Calculated properties

At the r2SCAN meta-GGA level, the Mo-Cr-Ru-Pt compound MoCrRuPt [#47] shows a (Vxx − Vyy)/Vzz at the Mo site of 0.46 and a maximum molybdenum nuclear quadrupole resonance (NQR) frequency of 0.318 MHz.